Relaxed structures from a DFT study of La on C's site in SiC (P63mc)

They can include metastable forms and reference structures, such as a clean host or a free molecule. Learned potentials proposed many of the starting structures, and made any amorphous part.

A periodic cell (C47LaSi48, charge -3), relaxed in HSE06 with forces of up to 0.27 eV/Å left:
96
Lattice="0 0 10.0772 9.2335 5.3309 0 0 10.6619 0" pbc="T T T"
Si 3.074 5.326 0.001
Si 4.604 8.01 0.01
Si 6.139 10.67 0.012
Si 7.7 13.336 0
Si 9.134 7.162 1.772
C 7.542 8.092 1.813
C 1.597 2.693 1.908
C 4.637 2.68 1.877
C 3.085 5.337 1.885
C 6.164 5.349 1.876
C 1.542 7.968 1.878
C 4.589 8 1.892
C 0.012 10.592 1.909
C 9.225 10.649 1.876
C 3.083 10.657 1.875
C 6.138 10.688 1.894
C 7.693 13.319 1.883
Si 1.547 4.451 2.513
Si 4.625 4.455 2.514
Si 3.07 7.102 2.532
Si 6.125 7.127 2.523
Si 1.55 9.729 2.514
Si 4.612 9.775 2.52
Si 7.662 9.794 2.524
Si 3.113 12.447 2.511
Si 9.226 12.426 2.513
Si 6.154 12.451 2.533
Si 7.688 15.09 2.512
La 0.655 1.388 4.279
C 7.607 4.409 4.374
C 1.526 4.527 4.377
C 4.653 4.48 4.386
C 3.073 7.108 4.419
C 6.092 7.122 4.409
C 1.596 9.674 4.396
C 4.604 9.779 4.414
C 7.649 9.822 4.411
C 3.186 12.43 4.393
C 6.15 12.445 4.421
C 9.213 12.381 4.385
Si 6.155 5.361 5.026
Si 4.583 8.008 5.034
Si 9.207 10.644 5.026
Si 6.129 10.688 5.036
Si 4.646 2.723 5.078
Si 3.122 5.346 5.064
Si 1.504 7.933 5.077
Si 7.588 8.059 5.094
Si 3.071 10.662 5.069
Si 7.705 13.283 5.064
Si 2.276 3.134 5.332
Si 9.188 15.116 5.336
C 6.152 5.331 6.915
C 4.606 8.004 6.921
C 3.095 10.649 6.941
C 6.142 10.665 6.921
C 9.228 10.662 6.914
C 1.516 2.662 6.966
C 3.092 5.375 6.965
C 9.224 5.352 6.97
C 1.568 7.956 6.972
C 7.633 8.03 6.988
C 4.661 13.317 6.976
C 7.661 13.289 6.965
Si 3.112 3.576 7.544
Si 7.677 6.236 7.542
Si 9.212 8.89 7.543
Si 1.55 11.545 7.521
Si 9.23 14.172 7.542
Si 1.547 6.206 7.582
Si 4.622 6.242 7.566
Si 3.08 8.872 7.574
Si 6.111 8.909 7.568
Si 7.676 11.534 7.566
Si 4.628 11.552 7.574
Si 6.169 14.212 7.584
C 7.658 6.217 9.413
C 6.107 8.916 9.438
C 9.221 8.921 9.416
C 1.573 11.536 9.416
C 3.078 3.561 9.454
C 6.162 3.57 9.468
C 1.53 6.21 9.468
C 4.616 6.234 9.461
C 3.066 8.881 9.461
C 7.684 11.549 9.461
C 4.617 11.565 9.461
C 9.23 14.215 9.453
Si 7.68 8.006 10.02
Si 0 0.061 10.073
Si 1.493 2.64 10.072
Si 4.612 2.68 10.073
Si 6.155 5.345 10.071
Si 1.523 7.994 10.074
Si 3.083 10.661 10.066
Si 9.223 10.658 10.071

A periodic cell (C47LaSi48, charge +1), relaxed in HSE06 with forces of up to 0.21 eV/Å left:
96
Lattice="0 0 10.0772 9.2335 5.3309 0 0 10.6619 0" pbc="T T T"
Si 3.087 5.337 0.007
Si 1.548 7.994 0.007
Si 4.616 8.005 0.003
Si 6.159 10.671 0.007
Si 4.627 13.331 0.007
Si 7.701 13.324 0.003
Si 0.05 1.806 1.549
C 1.621 2.713 1.872
C 0.004 5.322 1.889
C 3.084 5.341 1.893
C 6.148 5.327 1.892
C 1.539 7.989 1.894
C 4.603 8.01 1.892
C 7.654 8.008 1.896
C 3.072 10.67 1.888
C 6.15 10.666 1.894
C 4.629 13.327 1.893
C 7.699 13.309 1.892
C 9.223 15.952 1.896
Si 4.607 4.437 2.518
Si 1.552 4.455 2.53
Si 0.004 7.095 2.517
Si 3.076 7.105 2.519
Si 6.113 7.106 2.495
Si 1.548 9.759 2.504
Si 4.608 9.784 2.517
Si 7.686 9.789 2.505
Si 3.095 12.445 2.53
Si 6.153 12.44 2.519
Si 7.672 15.069 2.495
La 8.718 6.812 4.076
C 4.617 4.442 4.408
C 1.566 4.482 4.421
C 0.005 7.088 4.408
C 3.094 7.092 4.41
C 6.113 7.097 4.427
C 1.592 9.735 4.402
C 4.602 9.788 4.408
C 7.689 9.837 4.403
C 3.126 12.444 4.42
C 6.151 12.46 4.41
C 7.667 15.074 4.427
Si 4.631 2.68 5.049
Si 0.023 5.326 5.047
Si 3.098 5.335 5.049
Si 1.572 7.926 5.046
Si 3.085 10.684 5.047
Si 6.111 10.725 5.046
Si 1.664 2.737 5.134
Si 6.116 5.307 5.074
Si 4.556 8.023 5.064
Si 7.688 13.261 5.064
Si 7.026 8.422 5.349
Si 0.037 9.871 5.349
C 0.003 5.336 6.919
C 3.089 5.338 6.929
C 6.142 5.324 6.93
C 1.555 7.982 6.936
C 4.6 8 6.949
C 3.084 10.662 6.919
C 6.152 10.683 6.937
C 4.63 13.334 6.929
C 7.689 13.312 6.949
C 1.591 2.696 6.999
C 9.231 5.339 6.976
C 7.7 7.99 6.977
Si 1.57 0.906 7.551
Si 0.031 3.572 7.551
Si 3.119 3.577 7.582
Si 1.552 6.207 7.571
Si 4.608 6.227 7.574
Si 7.666 6.202 7.558
Si 0.005 8.827 7.614
Si 3.074 8.891 7.576
Si 6.107 8.918 7.613
Si 7.698 11.544 7.577
Si 4.613 11.568 7.571
Si 6.159 14.205 7.575
C 0.013 3.597 9.416
C 7.656 6.198 9.413
C 1.583 11.54 9.415
C 3.126 3.581 9.452
C 1.549 6.222 9.461
C 4.619 6.232 9.462
C 0.011 8.873 9.473
C 3.08 8.89 9.464
C 6.15 8.9 9.472
C 4.625 11.558 9.46
C 7.7 11.55 9.465
C 6.168 14.212 9.463
Si 0.003 0.03 10.026
Si 1.57 2.683 10.01
Si 7.721 7.985 10.027
Si 0.01 5.338 10.071
Si 6.146 5.326 10.067
Si 3.088 10.667 10.071

A periodic cell (C47LaSi48, charge +3), relaxed in HSE06:
96
Lattice="0 0 10.0772 9.2335 5.3309 0 0 10.6619 0" pbc="T T T"
Si 6.163 5.341 0
Si 1.561 7.991 -0.001
Si 4.615 8.011 0.003
Si 6.157 10.693 0
Si 7.701 13.329 0.002
C 1.626 2.722 1.804
C 4.643 2.69 1.863
C 0.016 5.343 1.877
C 3.107 5.35 1.863
C 6.182 5.352 1.899
C 1.562 7.998 1.879
C 4.635 8.019 1.887
C 7.699 8.034 1.867
C 0.03 10.655 1.867
C 3.091 10.679 1.877
C 6.164 10.69 1.88
C 7.718 13.341 1.887
Si 0.078 1.827 2.16
Si 1.57 4.479 2.474
Si 4.636 4.459 2.495
Si 0.021 7.117 2.5
Si 3.103 7.115 2.488
Si 6.165 7.132 2.497
Si 1.573 9.766 2.49
Si 4.63 9.797 2.5
Si 7.7 9.815 2.49
Si 3.12 12.456 2.474
Si 6.17 12.466 2.488
Si 7.715 15.11 2.497
C 1.575 4.518 4.374
C 4.64 4.461 4.392
C 0.023 7.111 4.4
C 3.121 7.087 4.38
C 6.141 7.131 4.423
C 1.642 9.7 4.385
C 4.627 9.803 4.401
C 7.678 9.904 4.386
C 3.156 12.441 4.374
C 6.155 12.496 4.379
C 7.705 15.092 4.424
La 8.786 6.862 4.884
Si 4.666 2.705 5.031
Si 0.02 5.356 5.042
Si 3.133 5.362 5.031
Si 1.619 7.902 5.025
Si 4.554 8.027 5.045
Si 3.104 10.676 5.042
Si 6.109 10.789 5.025
Si 7.686 13.269 5.045
Si 1.895 2.877 5.085
Si 6.14 5.328 5.064
Si 6.964 8.525 5.314
Si 0.091 9.781 5.312
C 1.527 2.666 6.9
C 4.622 2.678 6.908
C 0.002 5.343 6.915
C 3.086 5.338 6.908
C 6.146 5.332 6.93
C 1.555 7.984 6.918
C 4.598 8.005 6.931
C 3.083 10.667 6.915
C 6.146 10.691 6.919
C 7.688 13.317 6.931
C 7.643 8.025 6.969
C 9.227 15.945 6.967
Si 3.108 3.577 7.547
Si 1.554 6.212 7.559
Si 4.611 6.232 7.565
Si 7.652 6.201 7.592
Si 0.001 8.812 7.622
Si 3.073 8.89 7.566
Si 6.087 8.932 7.624
Si 9.231 8.923 7.551
Si 1.565 11.539 7.551
Si 4.612 11.575 7.559
Si 7.692 11.553 7.566
Si 6.159 14.213 7.565
C 1.549 0.902 9.429
C 0.012 3.565 9.429
C 3.112 3.579 9.414
C 6.177 3.569 9.45
C 1.553 6.222 9.443
C 4.635 6.239 9.45
C 4.621 11.57 9.443
C 7.709 6.234 9.457
C 0.017 8.868 9.474
C 3.083 8.899 9.451
C 6.144 8.917 9.475
C 7.704 11.557 9.451
Si 1.581 2.696 10
Si 7.691 8.026 10.039
Si 0.019 10.654 10.038
Si 4.635 2.683 10.057
Si 0.012 5.345 10.063
Si 3.097 5.347 10.057
Si 3.09 10.674 10.063

A periodic cell (C47LaSi48, charge +2, net moment 3 μB), relaxed in HSE06 with forces of up to 0.14 eV/Å left:
96
Lattice="0 0 10.0772 9.2335 5.3309 0 0 10.6619 0" pbc="T T T"
Si 0.008 5.339 0.002
Si 3.091 5.343 0.013
Si 1.549 7.984 0.01
Si 4.603 8.003 0.006
Si 3.089 10.664 0.002
Si 6.15 10.677 0.01
Si 4.634 13.332 0.013
Si 7.694 13.312 0.006
Si 0.053 1.808 1.555
C 1.604 2.703 1.869
C 0.006 5.325 1.889
C 3.083 5.341 1.896
C 6.149 5.327 1.894
C 1.538 7.993 1.894
C 4.604 8.009 1.891
C 7.666 8.005 1.855
C 3.076 10.67 1.889
C 6.153 10.663 1.894
C 4.629 13.327 1.896
C 7.699 13.31 1.891
C 9.227 15.964 1.855
Si 4.608 4.438 2.522
Si 1.549 4.462 2.528
Si 0.004 7.098 2.518
Si 3.075 7.109 2.525
Si 6.115 7.104 2.487
Si 1.553 9.766 2.498
Si 4.61 9.782 2.518
Si 7.695 9.79 2.498
Si 3.1 12.438 2.528
Si 6.155 12.436 2.525
Si 7.67 15.072 2.487
La 8.746 6.828 4.071
C 4.618 4.443 4.413
C 1.574 4.484 4.418
C 0.005 7.084 4.405
C 3.083 7.105 4.413
C 6.117 7.099 4.409
C 1.575 9.772 4.39
C 4.599 9.79 4.405
C 7.712 9.805 4.39
C 3.131 12.448 4.418
C 6.157 12.444 4.413
C 7.668 15.076 4.409
Si 0.026 5.322 5.049
Si 1.555 7.939 5.047
Si 3.083 10.688 5.049
Si 6.115 10.704 5.048
Si 1.685 2.75 5.139
Si 3.101 5.347 5.05
Si 6.12 5.311 5.07
Si 4.559 8.026 5.06
Si 4.642 13.339 5.05
Si 7.692 13.263 5.06
Si 7.024 8.419 5.361
Si 0.03 9.87 5.361
C 4.63 2.672 6.931
C 0.003 5.332 6.928
C 3.09 5.338 6.931
C 6.149 5.327 6.934
C 1.555 7.981 6.941
C 4.597 7.995 6.948
C 3.081 10.663 6.927
C 6.151 10.683 6.941
C 7.684 13.311 6.949
C 0.004 0.006 6.999
C 1.587 2.693 7.007
C 7.702 7.997 6.999
Si 0.027 3.571 7.558
Si 3.123 3.58 7.58
Si 1.553 6.207 7.571
Si 4.611 6.226 7.576
Si 7.673 6.207 7.561
Si 0.003 8.819 7.604
Si 3.071 8.889 7.577
Si 6.1 8.92 7.604
Si 7.695 11.542 7.577
Si 1.567 11.565 7.558
Si 4.613 11.568 7.571
Si 6.158 14.207 7.576
C 0.01 3.577 9.441
C 7.675 6.208 9.434
C 1.563 11.547 9.441
C 3.133 3.585 9.455
C 1.55 6.215 9.462
C 4.623 6.232 9.464
C 0.006 8.846 9.465
C 3.072 8.89 9.465
C 6.125 8.909 9.465
C 7.697 11.543 9.465
C 4.619 11.562 9.462
C 6.17 14.214 9.465
Si 1.599 2.7 9.993
Si 7.666 8.014 9.995
Si 0.001 10.628 9.995
Si 6.146 5.325 10.075

A periodic cell (C47LaSi48, charge +2, net moment 1 μB), relaxed in DD-RSH-CAM with forces of up to 0.12 eV/Å left:
96
Lattice="0 0 10.0772 9.2335 5.3309 0 0 10.6619 0" pbc="T T T"
Si 0.007 5.338 0.001
Si 3.091 5.346 0.012
Si 1.552 7.983 0.009
Si 4.603 8.002 0.005
Si 3.087 10.665 0.001
Si 6.151 10.681 0.009
Si 4.637 13.331 0.012
Si 7.693 13.313 0.005
Si 0.055 1.809 1.569
C 1.608 2.705 1.868
C 0.005 5.326 1.889
C 3.084 5.339 1.895
C 6.147 5.326 1.89
C 1.539 7.99 1.893
C 4.607 8.009 1.891
C 7.668 8.006 1.866
C 3.076 10.669 1.889
C 6.151 10.665 1.893
C 4.627 13.328 1.895
C 7.701 13.314 1.891
C 9.229 15.965 1.866
Si 4.608 4.438 2.522
Si 1.549 4.463 2.529
Si 0.004 7.098 2.519
Si 3.078 7.106 2.52
Si 6.117 7.1 2.49
Si 1.556 9.76 2.499
Si 4.61 9.782 2.52
Si 7.692 9.795 2.499
Si 3.1 12.437 2.529
Si 6.154 12.44 2.52
Si 7.669 15.075 2.49
La 8.731 6.819 4.086
C 4.617 4.442 4.411
C 1.566 4.479 4.419
C 0.006 7.086 4.408
C 3.092 7.096 4.409
C 6.121 7.098 4.416
C 1.584 9.754 4.393
C 4.601 9.79 4.408
C 7.701 9.82 4.393
C 3.123 12.444 4.419
C 6.153 12.456 4.409
C 7.67 15.081 4.416
Si 4.635 2.678 5.049
Si 0.023 5.325 5.05
Si 3.099 5.339 5.049
Si 1.568 7.931 5.044
Si 3.084 10.684 5.049
Si 6.114 10.719 5.045
Si 1.682 2.748 5.146
Si 6.117 5.309 5.072
Si 4.558 8.025 5.062
Si 7.69 13.262 5.061
Si 7.015 8.427 5.358
Si 0.034 9.861 5.357
C 4.628 2.672 6.93
C 0.002 5.331 6.927
C 3.089 5.337 6.93
C 6.147 5.326 6.935
C 1.556 7.98 6.936
C 4.598 7.997 6.947
C 3.079 10.663 6.927
C 6.15 10.685 6.937
C 7.686 13.311 6.947
C -0.001 0.012 6.986
C 1.588 2.694 7.009
C 7.705 7.991 6.987
Si 1.566 0.905 7.558
Si 0.028 3.569 7.558
Si 3.123 3.579 7.579
Si 1.553 6.206 7.57
Si 4.608 6.227 7.573
Si 7.671 6.205 7.563
Si 0.004 8.819 7.601
Si 3.071 8.889 7.576
Si 6.1 8.921 7.602
Si 7.695 11.543 7.576
Si 4.612 11.569 7.57
Si 6.159 14.204 7.573
C 0.01 3.573 9.442
C 7.678 6.21 9.437
C 1.56 11.55 9.442
C 3.139 3.589 9.454
C 1.548 6.214 9.46
C 4.624 6.232 9.462
C 0.008 8.847 9.465
C 3.074 8.892 9.464
C 6.127 8.911 9.466
C 7.699 11.543 9.464
C 4.617 11.561 9.461
C 6.171 14.215 9.462
Si 1.604 2.703 9.991
Si 7.667 8.014 9.999
Si 0.002 10.629 9.999
Si 6.147 5.326 10.072

A periodic cell (C47LaSi48, charge -3), relaxed in DD-RSH-CAM with forces of up to 0.29 eV/Å left:
96
Lattice="0 0 10.0772 9.2335 5.3309 0 0 10.6619 0" pbc="T T T"
Si 3.074 5.327 0.002
Si 4.603 8.01 0.01
Si 6.139 10.671 0.012
Si 7.7 13.335 0.001
Si 9.134 7.162 1.769
C 7.543 8.093 1.812
C 1.597 2.693 1.907
C 4.636 2.68 1.878
C 3.085 5.337 1.886
C 6.165 5.349 1.876
C 1.542 7.969 1.879
C 4.59 8 1.892
C 0.012 10.593 1.908
C 9.225 10.649 1.876
C 3.083 10.657 1.876
C 6.138 10.688 1.894
C 7.692 13.319 1.883
Si 1.547 4.451 2.513
Si 4.625 4.455 2.515
Si 3.07 7.103 2.531
Si 6.125 7.127 2.523
Si 1.55 9.729 2.514
Si 4.612 9.774 2.52
Si 7.662 9.794 2.523
Si 3.113 12.447 2.511
Si 9.226 12.427 2.513
Si 6.154 12.451 2.533
Si 7.688 15.09 2.512
La 0.652 1.389 4.28
C 7.607 4.409 4.374
C 1.526 4.527 4.378
C 4.652 4.48 4.387
C 3.073 7.109 4.419
C 6.093 7.12 4.409
C 1.598 9.675 4.396
C 4.606 9.778 4.414
C 7.65 9.822 4.411
C 3.186 12.427 4.393
C 6.149 12.445 4.422
C 9.213 12.382 4.385
Si 6.155 5.359 5.026
Si 4.584 8.007 5.034
Si 9.207 10.645 5.026
Si 6.13 10.687 5.036
Si 4.646 2.722 5.078
Si 3.123 5.348 5.063
Si 1.504 7.933 5.076
Si 7.585 8.061 5.097
Si 3.075 10.659 5.068
Si 7.703 13.281 5.063
Si 2.277 3.134 5.333
Si 9.188 15.115 5.337
C 6.151 5.33 6.915
C 4.606 8.004 6.92
C 3.095 10.649 6.94
C 6.142 10.665 6.92
C 9.228 10.662 6.914
C 1.515 2.662 6.967
C 3.091 5.375 6.964
C 9.224 5.353 6.972
C 1.568 7.957 6.971
C 7.633 8.03 6.99
C 4.66 13.317 6.975
C 7.661 13.289 6.964
Si 3.113 3.577 7.545
Si 7.677 6.235 7.542
Si 9.212 8.89 7.544
Si 1.55 11.544 7.521
Si 9.23 14.172 7.543
Si 1.547 6.206 7.582
Si 4.621 6.242 7.566
Si 3.08 8.872 7.574
Si 6.11 8.91 7.568
Si 7.676 11.534 7.566
Si 4.628 11.551 7.574
Si 6.169 14.211 7.585
C 7.658 6.218 9.414
C 6.106 8.917 9.437
C 9.221 8.921 9.417
C 1.572 11.537 9.416
C 3.079 3.562 9.454
C 6.162 3.57 9.468
C 1.531 6.211 9.468
C 4.617 6.235 9.461
C 3.066 8.882 9.461
C 7.684 11.549 9.461
C 4.617 11.565 9.462
C 9.23 14.214 9.453
Si 7.678 8.008 10.017
Si 0 0.059 10.071
Si 1.495 2.642 10.071
Si 4.612 2.68 10.074
Si 6.155 5.345 10.071
Si 1.523 7.994 10.074
Si 3.083 10.661 10.066
Si 9.223 10.659 10.071

A periodic cell (C47LaSi48, charge +1), relaxed in DD-RSH-CAM with forces of up to 0.18 eV/Å left:
96
Lattice="0 0 10.0772 9.2335 5.3309 0 0 10.6619 0" pbc="T T T"
Si 3.087 5.337 0.007
Si 1.548 7.994 0.007
Si 4.616 8.005 0.003
Si 6.158 10.672 0.007
Si 4.627 13.331 0.007
Si 7.7 13.323 0.003
Si 0.051 1.807 1.544
C 1.622 2.714 1.871
C 0.004 5.322 1.889
C 3.084 5.341 1.892
C 6.148 5.327 1.891
C 1.54 7.989 1.894
C 4.603 8.01 1.892
C 7.654 8.009 1.894
C 3.072 10.67 1.888
C 6.15 10.667 1.894
C 4.629 13.327 1.893
C 7.7 13.31 1.892
C 9.224 15.952 1.894
Si 4.607 4.437 2.518
Si 1.552 4.455 2.529
Si 0.004 7.095 2.517
Si 3.077 7.105 2.519
Si 6.114 7.106 2.495
Si 1.548 9.759 2.504
Si 4.609 9.784 2.517
Si 7.686 9.789 2.505
Si 3.095 12.445 2.529
Si 6.153 12.44 2.519
Si 7.672 15.071 2.495
La 8.721 6.815 4.074
C 4.617 4.442 4.407
C 1.565 4.482 4.42
C 0.004 7.088 4.408
C 3.094 7.092 4.41
C 6.113 7.096 4.426
C 1.592 9.737 4.402
C 4.601 9.788 4.408
C 7.69 9.836 4.402
C 3.125 12.442 4.42
C 6.151 12.46 4.41
C 7.667 15.074 4.427
Si 4.631 2.68 5.049
Si 0.022 5.327 5.048
Si 3.098 5.335 5.048
Si 1.572 7.926 5.046
Si 3.085 10.683 5.048
Si 6.111 10.725 5.046
Si 1.671 2.741 5.138
Si 6.116 5.307 5.074
Si 4.556 8.023 5.064
Si 7.688 13.261 5.064
Si 7.022 8.422 5.351
Si 0.036 9.868 5.352
C 0.003 5.336 6.919
C 3.089 5.338 6.929
C 6.142 5.324 6.93
C 1.555 7.982 6.936
C 4.599 7.999 6.949
C 3.084 10.661 6.919
C 6.152 10.684 6.937
C 4.63 13.333 6.929
C 7.689 13.312 6.949
C 1.591 2.696 7
C 9.231 5.339 6.979
C 7.7 7.99 6.98
Si 0.031 3.572 7.552
Si 3.12 3.577 7.582
Si 1.553 6.206 7.572
Si 4.608 6.227 7.574
Si 7.665 6.202 7.558
Si 0.004 8.825 7.614
Si 3.074 8.89 7.577
Si 6.106 8.918 7.613
Si 7.698 11.544 7.577
Si 1.571 11.567 7.551
Si 4.613 11.568 7.571
Si 6.159 14.205 7.575
C 0.013 3.596 9.417
C 7.656 6.198 9.414
C 1.583 11.54 9.417
C 3.127 3.581 9.452
C 1.55 6.221 9.461
C 4.619 6.233 9.462
C 0.011 8.872 9.474
C 3.079 8.89 9.465
C 6.149 8.902 9.473
C 7.7 11.55 9.465
C 4.624 11.558 9.461
C 6.168 14.212 9.463
Si 0.002 0.028 10.024
Si 1.571 2.684 10.008
Si 7.719 7.985 10.024
Si 0.009 5.338 10.071
Si 6.145 5.326 10.066
Si 3.088 10.666 10.071

A periodic cell (C47LaSi48, charge +3, net moment 2 μB), relaxed in DD-RSH-CAM:
96
Lattice="0 0 10.0772 9.2335 5.3309 0 0 10.6619 0" pbc="T T T"
Si 6.163 5.341 0
Si 4.615 8.011 0.002
Si 6.156 10.693 -0.001
Si 7.701 13.329 0.002
C 1.624 2.721 1.806
C 4.642 2.69 1.863
C 0.016 5.343 1.877
C 3.107 5.349 1.862
C 6.182 5.352 1.899
C 1.562 7.998 1.879
C 4.635 8.019 1.887
C 7.697 8.035 1.865
C 0.03 10.653 1.864
C 3.091 10.679 1.877
C 6.163 10.69 1.879
C 7.718 13.341 1.886
Si 0.074 1.825 2.162
Si 1.569 4.479 2.474
Si 4.636 4.459 2.495
Si 0.021 7.117 2.499
Si 3.103 7.115 2.488
Si 6.165 7.133 2.497
Si 1.572 9.766 2.489
Si 4.63 9.796 2.5
Si 7.7 9.815 2.49
Si 3.119 12.456 2.474
Si 6.169 12.467 2.488
Si 7.716 15.11 2.496
C 1.575 4.52 4.373
C 4.641 4.462 4.392
C 0.024 7.111 4.399
C 3.122 7.087 4.379
C 6.144 7.131 4.422
C 1.644 9.7 4.385
C 4.627 9.803 4.4
C 7.679 9.906 4.386
C 3.158 12.441 4.373
C 6.156 12.497 4.379
C 7.707 15.094 4.423
La 8.791 6.863 4.9
Si 4.667 2.706 5.031
Si 0.02 5.356 5.042
Si 3.134 5.362 5.031
Si 1.621 7.902 5.024
Si 4.555 8.027 5.045
Si 3.104 10.676 5.043
Si 6.11 10.79 5.024
Si 7.687 13.269 5.044
Si 1.901 2.881 5.086
Si 6.142 5.329 5.064
Si 6.96 8.528 5.316
Si 0.092 9.776 5.313
C 1.526 2.665 6.899
C 4.622 2.678 6.908
C 0.002 5.343 6.915
C 3.086 5.338 6.908
C 6.146 5.331 6.931
C 1.556 7.983 6.918
C 4.597 8.004 6.931
C 3.084 10.667 6.915
C 6.146 10.692 6.918
C 7.687 13.317 6.931
C 7.642 8.026 6.971
C 9.227 15.944 6.969
Si 3.108 3.577 7.547
Si 1.554 6.212 7.559
Si 4.611 6.232 7.565
Si 7.651 6.2 7.593
Si 0.001 8.811 7.622
Si 3.074 8.89 7.566
Si 6.086 8.933 7.624
Si 9.231 8.924 7.551
Si 1.566 11.538 7.551
Si 4.612 11.576 7.559
Si 7.692 11.553 7.566
Si 6.159 14.213 7.565
C 1.549 0.902 9.429
C 0.012 3.565 9.429
C 3.111 3.579 9.415
C 6.176 3.569 9.45
C 1.553 6.222 9.443
C 4.635 6.239 9.45
C 4.621 11.57 9.443
C 7.708 6.233 9.458
C 0.017 8.867 9.473
C 3.083 8.899 9.451
C 6.143 8.917 9.475
C 7.704 11.557 9.451
Si 1.58 2.695 10.001
Si 7.691 8.026 10.038
Si 0.019 10.653 10.037
Si 4.635 2.683 10.057
Si 0.011 5.345 10.062
Si 3.097 5.347 10.057
Si 1.561 7.99 10.076
Si 3.09 10.674 10.062

A periodic cell (C47LaSi48, charge +3), relaxed in DD-RSH-CAM with forces of up to 0.20 eV/Å left:
96
Lattice="0 0 10.0772 9.2335 5.3309 0 0 10.6619 0" pbc="T T T"
Si 0.031 0.021 0
Si 6.166 5.343 0.01
Si 1.567 7.997 0.006
Si 4.624 8.013 0.01
Si 7.723 8.022 0
Si 6.165 10.696 0.006
Si 7.707 13.336 0.01
C 4.668 2.701 1.843
C 1.686 2.756 1.759
C 3.129 5.366 1.842
C 0.057 0.055 1.939
C 0.025 5.354 1.868
C 6.196 5.36 1.908
C 1.575 8.011 1.885
C 4.657 8.025 1.892
C 7.766 8.027 1.939
C 3.105 10.682 1.868
C 6.181 10.695 1.885
C 7.734 13.358 1.892
Si 0.205 1.901 2.317
Si 1.593 4.509 2.449
Si 3.157 12.462 2.45
Si 4.646 4.465 2.487
Si 7.731 4.463 2.516
Si 0.033 7.126 2.5
Si 3.118 7.125 2.486
Si 6.186 7.138 2.516
Si 1.587 9.778 2.506
Si 4.643 9.802 2.5
Si 7.718 9.821 2.507
Si 6.186 12.475 2.486
C 1.578 4.528 4.344
C 3.168 12.44 4.345
C 4.623 4.451 4.384
C 0.018 7.108 4.401
C 3.113 7.083 4.377
C 6.103 7.127 4.441
C 1.641 9.697 4.397
C 4.622 9.8 4.402
C 7.676 9.904 4.398
C 6.148 12.491 4.377
C 7.683 15.061 4.441
Si 1.763 2.8 4.876
Si 4.652 2.696 5.018
Si 0.024 5.348 5.037
Si 3.117 5.354 5.017
La 8.595 6.751 4.959
Si 1.618 7.894 5.027
Si 3.1 10.683 5.037
Si 6.102 10.792 5.027
Si 6.103 5.306 5.073
Si 4.535 8.024 5.051
Si 7.676 13.254 5.051
Si 6.923 8.548 5.333
Si 0.091 9.736 5.331
C 1.477 2.637 6.779
C 4.616 2.671 6.892
C 0 5.34 6.911
C 3.077 5.336 6.891
C 6.139 5.327 6.938
C 1.547 7.984 6.924
C 4.588 8.004 6.941
C 3.079 10.667 6.911
C 6.142 10.685 6.924
C 7.681 13.309 6.941
C 7.62 8.022 6.983
C 9.212 15.928 6.981
Si 3.081 3.562 7.479
Si 9.223 8.911 7.525
Si 1.551 11.538 7.525
Si 1.549 6.208 7.555
Si 4.6 6.229 7.565
Si 7.64 6.194 7.625
Si 3.067 8.892 7.57
Si 6.082 8.927 7.646
Si 7.69 11.547 7.569
Si 4.607 11.573 7.555
Si 9.228 14.141 7.644
Si 6.151 14.206 7.565
C 1.553 0.912 9.416
C 0.022 3.564 9.416
C 3.111 3.579 9.361
C 6.183 3.574 9.448
C 1.556 6.229 9.439
C 4.642 6.242 9.448
C 4.629 11.569 9.439
C 7.715 6.237 9.484
C 0.022 8.887 9.501
C 3.09 8.901 9.453
C 6.163 8.912 9.502
C 7.709 11.562 9.453
Si 1.596 2.705 9.977
Si 4.637 2.688 10.034
Si 3.102 5.346 10.034
Si 0.017 5.348 10.055
Si 3.095 10.678 10.055
